First-principles data

## trimethylsilylated α-cristobalite SiO2(101) with 2.4 OSiMe3 and 2.4 OH per nm², etch step (*O)Si(CH3)3 + HF(g) + MeOH(g) → (*O)SiF(CH3)2 + CH3OH(g) + CH4(g) (HF replacing CH3, with MeOH as the proton's relay), 1.63 nm² cell
ωB97M-V//r2SCAN+rVV10 with a CCSD(T) cluster correction results
remark: r2SCAN+rVV10 missed its lab check on barriers
activation energy from the adsorbed state: 2.43 eV
transition-state energy vs. reactants at infinite separation: 1.22 eV
reverse activation barrier relative to the adsorbed products: 3.93 eV